First-principles data

KBaTaS4 (P21/m, #11) by r2SCAN+rVV10 -> shear modulus 9.0 GPa, E 23.6 GPa, lateral contraction ratio ν 0.31, density 3.91 g cm⁻³, bulk modulus of elasticity 19.8 GPa, universal anisotropy factor AU 1.6